Simulation summary

gaseous Pt(NH2)(acac)⁺, doublet, cation of: (acetylacetonato)(amido)platinum | ωB97X-D3(BJ) | Hirshfeld partial charge on platinum 0.61 e | net Hirshfeld charge on the amido (NH2) group 0.18 e | q<sub>Hirshfeld</sub>(acac) 0.21 e | spin population (Hirshfeld) of the platinum atom 0.32 | Hirshfeld spin density on the amido ligand 0.64 | Hirshfeld spin population on the acetylacetonato ligand 0.04
beta-gallia, Fe atom occupying a Ga lattice site neighboring a Li atom occupying a Ga lattice site (Fe<sub>Ga</sub>–Li<sub>Ga</sub>), charge -1, spin 2, on the Ga site with 4 O at a mean 1.84 Å and the Ga site with 6 O at a mean 2.00 Å, about C1 symmetry, nucleus: O with 3 Ga at 1.88 to 2.09 Å and 1 Fe at 2.01 Å, 2.01 Å from the atom with the most spin | PBEsol on HSE06 geometries | ¹⁷O Fermi contact term -9.45 MHz | A<sub>dip</sub>(¹⁷O) (A∥ = A<sub>iso</sub> + 2A_dip) -2.15 MHz | ¹⁷O NQCC -2.11 MHz | site spin magnetisation (Voronoi-cell integration) 0.057 electrons
rhodium silicide [Pnma], Ti atom occupying a Rh lattice site (Ti<sub>Rh</sub>) | r2SCAN meta-GGA | q<sub>Bader</sub>(Ti) 1.41 e | μ(Ti) 0 Bohr magnetons | relaxation volume 4.3 Å^3 | nearest Ti–Si separation 2.52 Å | nearest Ti–Rh separation 2.72 Å
Mo interstitial in a-Al<sub>2</sub>SiO<sub>5</sub>, defect charge +1, E<sub>F</sub> at mid-gap, mean over cells (lowest-energy site in each) | r2SCAN meta-GGA (remark: not checked against measurements; a learned potential made the glass) | incorporation energy with respect to bulk Mo 3.40 eV | dissolution energy with respect to a free Mo atom -2.21 eV
m-ZrO<sub>2</sub>(001) with 7.5 bridging OH nm⁻², after Cl substitution of 3.7 OH nm⁻², surface area of 1.07 nm² per cell | HSE06//r2SCAN+rVV10 | highest occupied energy level in the top half of the slab with respect to vacuum -8.21 eV | LUMO energy of the top half of the slab with respect to the vacuum level -3.19 eV
hydroxylated α-cristobalite SiO<sub>2</sub>(101) (single silanols, 4.9 OH/nm²), band of the rock of CH3 bonded to N (mixed with the antisymmetric N-C stretch of CH3 bonded to N; the 3rd highest in wavenumber of 3 such; one mode per cell) at the reacting site after the step O-SiMe3* + Sn(NMe2)4 → O-Sn(NMe2)3* + SiMe3(NMe2) (earlier: SiMe3(NMe2) binds at O-H and loses NMe2 as HNMe2), in-plane cell area of 1.6 nm² | r2SCAN+rVV10 (remark: such values missed their lab check in r2SCAN+rVV10; the product may have lower forms) | harmonic vibrational wavenumber ν̃ 1059 cm-1 | ν̃_harm with H replaced by ²H 828 cm-1
oxygen vacancy (V_O) close to the interface between amorphous SiO<sub>2</sub> and amorphous InGaZnO<sub>4</sub> (model 2), within non-crystalline InGaZnO<sub>4</sub>, 3.2 Å from interface no. 1 | TASK (remark: one site in one model; shallow levels aren't counted; the defect moves or rebonds away from this site; a lower structure may be missing) | stable charge q between the valence and conduction band edges of a-InGaZnO<sub>4</sub> 2 e
bixbyite indium sesquioxide, Mg atom occupying an In lattice site neighboring a Mo atom occupying an In lattice site (Mg<sub>In</sub>–Mo<sub>In</sub>), defect charge +2, sites: In (6 × O at 2.18 Å) and In (6 × O at 2.13–2.23 Å) | r2SCAN meta-GGA (remark: such values missed their lab check) | initial-state shift in O 1s core-electron binding energy (ΔCEBE) from its perfect-crystal value, for a single atom 3.0 Å from the defect center 1.66 eV | initial-state O 1s core-level binding energy shift relative to the pristine crystal, averaged over 2 atoms at 3.5 Å from the defect center (lower value of 2 inequivalent site types at that distance) 0.04 eV | initial-state ΔE<sub>B</sub>(O 1s) w.r.t. perfect crystal (one atom at r = 3.5 Å from defect center, higher-valued of 2 site types at this r) 1.59 eV
single Pb atom on freestanding monolayer 1H-MoTe<sub>2</sub> with an O_Te substitutional defect in the upper face | RPBE on r2SCAN+rVV10 geometries (remark: not checked against measurements; the saddle is unconfirmed; assumes that the spin changes freely) | activation energy for passing through the sheet from above, starting from the landing site 2.36 eV | through-layer migration barrier for an atom landing on the lower face, relative to its landing site 2.47 eV
rhenium [P6<sub>3</sub>/mmc], substrate-free layer, 1.34 nm thick, parallel to the (0001) plane, 6-monolayer film, J ∥ [1-100], 300 K | PBEsol + non-self-consistent spin-orbit coupling on rescaled r2SCAN geometries (remark: not checked against measurements) | ballistic conductance per unit width at E − E<sub>F</sub> = -0.2 eV 21.4 G₀/nm | ballistic conductance per unit width at E − E<sub>F</sub> = -0.1 eV 21.0 G₀/nm | ballistic conductance per unit width at E − E<sub>F</sub> = +0.1 eV 17.3 G₀/nm | ballistic conductance per unit width at E − E<sub>F</sub> = +0.2 eV 16.3 G₀/nm
amorphous InGaZnO_x (In/Ga/Zn molar ratio 1/3/2), O atom (neighbours Ga at 1.82 Å (which has 4 O), Ga at 1.89 Å (5 O), Zn at 1.97 Å (5 O)), quenched sample no. 6, free of defects, convolved with a 1 eV broadening function, energies calibrated on the observed peak of ZnO | LAK with a full core hole on r2SCAN geometries (remark: such values missed their lab check; a learned potential made the glass) | photon energy at which the O K-edge absorption cross section first reaches 0.25 Mb 532.29 eV | normalized first moment of the O K-edge XAS spectrum over 528–548 eV 539.15 eV | O K-edge NEXAFS peak position (1st of 3) 534.6 eV | absorption peak position E<sub>peak</sub> at the O K edge (peak 2 of 3) 539.4 eV | O K-edge absorption peak energy (3rd of 3 peaks) 542.9 eV
MgZnO2 (Pmc21) with Ce on 6.25% of the Mg sites (1.3×10²¹ cm⁻³), ordered alloy, periodic array of neutral dopants, at the undoped r2SCAN lattice | r2SCAN meta-GGA (remark: not checked against measurements) | mean stress-free linear lattice strain 0.786 % | free-cell lattice strain along a 1.087 % | linear strain along b after variable-cell relaxation 0.671 % | relative change in lattice parameter c on relaxing the cell 0.600 % | (Δa/a)/N<sub>dopant</sub> 5.94 Å^3 | calculated lattice-strain contribution to the doping-induced band gap change -0.066 eV
amorphous In-Ga-Zn oxide (In:Ga:Zn = 1:3:6), O atom (of a hydroxyl; neighbours Zn at 2.02 Å (which has 4 O), Ga at 2.10 Å (5 O), Zn at 2.28 Å (3 O); H at 0.967 Å; 0.97 Å from the defect) at interstitial H (charge -1; as a hydroxyl; nearest metals Zn at 2.3 Å, Zn at 2.5 Å, Ga at 2.6 Å, Ga at 2.6 Å and Zn at 2.7 Å) | LAK ΔSCF on r2SCAN geometries (remark: a learned potential made the glass; it may ionize in a larger cell; metals trap two of the electrons, and in HSE06 such forms are almost never as stable as charge +1; without the cell's charged background, about 0.2 eV higher per unit of positive charge) | XPS chemical shift ΔE<sub>b</sub> of the O 1s level relative to its mean in the defect-free film 1.07 eV
one P adatom on a bare (001)-oriented surface of the tetragonal W<sub>2</sub>N polymorph with the β-Mo<sub>2</sub>N crystal structure | rev-vdW-DF2 (remark: the same calculation in r2SCAN+rVV10 missed its lab check on barriers; the surface is metastable, as it has a lower form) | lowest hopping diffusion barrier 2.169 eV | adatom migration barrier for hopping in the second most favorable direction 2.208 eV
reactant complex of the gas-phase insertion Si(CH3)3(N(CH3)2) + GeH2 → CH3GeH2Si(CH3)2N(CH3)CH3, 2S+1 = 1 | ωB97X-D3(BJ) | Si–C distance (bond broken in the reaction) 1.86 Å | Mayer bond index of the Si-C bond that the reaction cleaves 1.19 | r(Si–Ge) for the bond made in the reaction 3.17 Å | Si-Ge MBO (bond formed on reaction) 0.04 | r(Ge–C) for the bond made in the reaction 3.45 Å | Ge-C MBO (bond formed on reaction) 0.00
P vacancy near the Al<sub>2</sub>O<sub>3</sub>/In-terminated InP(001) interface, 4.9 Å into the InP from interface 2, the lower cation-terminated (001) face of InP against Al2O3, at a site bonded to 4 In | HSE06 hybrid DFT (remark: one site in one model; a metastable level; this method missed its lab check; includes rebonding) | vertical CTL from q = +1 to q = 0 with respect to the InP VBM 1.66 eV | lattice relaxation energy following the vertical +1 → 0 transition 0.52 eV | vertical CTL from q = 0 to q = +1 with respect to the InP VBM 0.70 eV | lattice relaxation energy following the vertical 0 → +1 transition 0.43 eV | total mass-weighted displacement, +1/0 12.8 amu^½ Å
hydroxylated w-ZnO(10-10), 3.0 OH_t + 3.0 OH_b + 3.0 H<sub>2</sub>O per nm², Cl atom (in ClH2Si; bonded to Si) of the adsorbed product of the step O-H* + SiH2Cl2 → O-SiH2Cl* + HCl, surface coverage 0.75 nm⁻² | r2SCAN+rVV10 (remark: the product may have lower forms) | Cl–Si bond length 2.08 Å | vertical offset Δz from the highest non-H atom of the pre-adsorption surface 1.3 Å
an N vacancy near the interface of Si3N4 on the polar faces of Al0.25Ga0.75N, 1.5 Å into the amorphous Si3N4 from interface 1, the metal face, (0001), of Al0.25Ga0.75N against Si3N4, at a site bonded to 1 Ga + 2 Si | HSE06 hybrid DFT (remark: one site in one model; a metastable level; the defect moves or rebonds away from this site; not converged with the cell's size; this method missed its lab check) | vertical CTL from q = +1 to q = 0 with respect to the Al<sub>0.25</sub>Ga<sub>0.75</sub>N VBM 3.96 eV | lattice relaxation energy following the vertical +1 → 0 transition 1.21 eV | vertical CTL from q = 0 to q = +1 with respect to the Al<sub>0.25</sub>Ga<sub>0.75</sub>N VBM 1.64 eV | lattice relaxation energy following the vertical 0 → +1 transition 1.11 eV | total mass-weighted displacement, +1/0 4.4 amu^½ Å
hexagonal gallium(III) nitride, Be atom occupying a Ga lattice site neighboring a P atom occupying a N lattice site (Be<sub>Ga</sub>–P<sub>N</sub>), charge 0, spin 1/2, about Cs symmetry, nucleus: Ga with 4 N at 1.94 to 1.95 Å, 4.77 Å from the atom with the most spin, mean of 2 alike | PBEsol on HSE06 geometries (remark: the isotropic part lacks core polarization) | A<sub>iso</sub>(⁶⁹Ga) 22.4 MHz | Ga-69 dipolar hyperfine constant A<sub>dip</sub> (A∥ = A<sub>iso</sub> + 2A_dip) 5.66 MHz
trinickel silicide [Pm-3m], Cd atom occupying a Si lattice site (Cd<sub>Si</sub>) | RPBE on r2SCAN geometries (remark: not checked against measurements) | solution energy of Cd relative to bulk Cd and bulk Si 2.61 eV
Ge–O bond cleavage in Ge(SiH<sub>3</sub>)<sub>3</sub>-OH (a cluster model of SiGe) by F⁻ in aqueous solution, extra explicit waters: 3, etchant: 1 M, mechanism: associative, path: alternative to the lowest found | PBE0-D3(BJ)/SMD//B3LYP-D4 (remark: this method missed its lab check; rough, as a constrained structure stands in for a saddle) | effective activation Gibbs energy at 25 °C (maximum rise above the lowest preceding minimum, reactants included) 83.5 kJ mol⁻¹
pristine p(2×2)-reconstructed Ge(100) with buckled dimers, Cl atom (bonded to Ti, and to Ge of the surface) of intact adsorbed TiCl4, surface coverage 0.78 nm⁻² | HSE06 ΔSCF on r2SCAN+rVV10 geometries (remark: its lab check passed, but had no case like this) | Cl 2p3/2 core-level binding energy (CLBE, from the surface's pre-adsorption vacuum level, aligned to one measured peak) 203.77 eV
Cl-substituted γ-InSe (R3m, 6.25% Cl on the Se site, 1.1×10²¹ cm⁻³), bulk layered solid, neutral supercell doping, In-bonded site (3 neighbors) in the +z half of its layer, frozen undoped r2SCAN+rVV10 lattice, scalar-relativistic (no SOC) | TASK on r2SCAN+rVV10 geometries (remark: not checked against measurements; its carriers are neither clearly free nor bound) | calculated center of gravity of the majority-spin in-gap impurity band relative to the valence-band maximum 1.55 eV | calculated onset of the in-gap majority-spin impurity band (VBM set to zero) 0.98 eV | calculated in-gap IB maximum, E<sub>max</sub> − E<sub>v</sub> (majority spin) 1.82 eV | fractional occupation of the majority-spin impurity band in the band gap 94 % | Cl-projected weight of the in-gap impurity band (majority spin) 19 % | projection of the spin-up (majority) in-gap impurity band onto the atoms adjacent to Cl 45 %
InGaZnO<sub>4</sub> (R3m) doped with niobium to 4.9×10²⁰ atoms/cm³ (4% of the gallium sites), crystal with separate Ga and Zn layers, neutral dopants in a periodic supercell, undoped r2SCAN lattice parameters, C<sub>s</sub> site symmetry, without SOC | LAK on r2SCAN geometries (remark: not checked against measurements) | ε<sub>F</sub> − ε<sub>c</sub> for the undoped host with a jellium background at matched electron concentration 1.109 eV
NH<sub>2</sub>/NH-terminated a-Si<sub>3</sub>N<sub>4</sub> (4.3 NH<sub>2</sub> nm⁻², 4.3 NH nm⁻²), etch step (*N)2SiF2 + HF(g) → (*N)SiF3 + *NH (HF breaking the Si-N back bond, with a neighbouring group of the surface as the proton's relay; once the site has reacted with 1 HF), Si site, starting coordination 2 F (1.59, 1.60 Å) + 2 N (1.72, 1.73 Å), rupture of the 1.73 Å bond, lateral cell area 1.16 nm² | r2SCAN+rVV10 (remark: one patch of a glass that a learned potential made; one site of one small amorphous model; the surface is metastable, as it has a lower form) | ZPE correction to E<sub>a</sub> (adsorbed state → TS) -0.05 eV | zero-point correction to the barrier measured from the separated reactants 0.02 eV | ΔZPE_ads (before reaction) 0.07 eV
the gas-phase protolysis Hf(CH3O)3I + HI → Hf(CH3O)2I2 + CH3OH | PW6B95-D3(BJ)//ωB97X-D3(BJ) (remark: the same calculation in ωB97M-V missed its lab check on transition metals' reaction enthalpies) | molar reaction enthalpy Δ<sub>r</sub>H at T = 298 K -11.1 kJ mol⁻¹
non-crystalline GeSe<sub>2</sub>, one He atom, lowest-energy site in one cell, centered 3.69 Å from the nearest atom of the pristine glass, shortest contact He–Se 3.70 Å | PBE0-D3(BJ) on r2SCAN+rVV10 geometries (remark: not checked against measurements; a learned potential made the glass) | solution energy E<sub>sol</sub> (gas-phase reference, negative = bound) -0.03 eV
MoSi2 [I4/mmm], B trapped at a vacancy of Mo, B next to 4 Si and 3 Mo | PBEsol on rescaled r2SCAN geometries (remark: not checked against measurements) | vacancy trapping energy of interstitial boron neglecting zero-point energy (positive when trapping is favorable) 0.60 eV | trapping energy of interstitial boron at the vacancy (positive if trapping is favourable, including r2SCAN zero-point energy) 0.59 eV
(Mg, Hf) co-doped layered hexagonal GaN with 8.33% Mg and 8.33% Hf on the cation sites, layers held flat, Ga<sub>40</sub>Mg<sub>4</sub>Hf<sub>4</sub>N<sub>48</sub> SQS supercell, one configuration, coherent with wurtzite (0001) at -2% biaxial strain | r2SCAN+rVV10 (remark: not checked against measurements) | energy relative to the wurtzite film 551.0 meV per formula unit
aqueous [La(C4H3O6)(H2O)6], tricapped trigonal prismatic, singlet, ligand bound by 1 alcohol O, 1 alcohol OH and 1 carboxyl O, protonated at coordinated alcohol O; ligand, in any protonation state: L-tartrate | ωB97M-V/SMD//B3LYP-D4 with no outer waters | intrinsic atomic orbital partial charge on lanthanum 1.62 e | total IAO partial charge on L-tartrate -2.28 e | average IAO charge per water ligand 0.11 e | IAO partial charge of the most positively charged hydrogen atom 0.425 e
aqueous cleavage of the Si-H bond of SiF<sub>3</sub>-H by HF<sub>2</sub>⁻ with NH<sub>4</sub>⁺, 3 additional explicit water molecules, 1 M preassociated etchant, alternative associative pathway, not the lowest path found | ωB97M-V/SMD//B3LYP-D4 (remark: this method missed its lab check; rough, as a constrained structure stands in for a saddle) | effective activation Gibbs energy at 25 °C (maximum rise above the lowest preceding minimum, reactants included) 32.7 kJ mol⁻¹
diamond cubic silicon, Au at a substitutional site neighboring the vanadium interstitial, charge +2, spin 1, about C2v symmetry, nucleus: V with 9 Si at 2.45 to 2.77 Å and 1 Au at 2.75 Å, part of the defect and with the most spin | PBEsol on HSE06 geometries (remark: transition-metal guests' couplings missed their lab check; the orbital term is left out, and may be large) | A<sub>iso</sub>(⁵¹V) -52.9 MHz | ⁵¹V anisotropic hyperfine coupling constant b (A<sub>∥</sub> = A<sub>iso</sub> + 2b) 16.7 MHz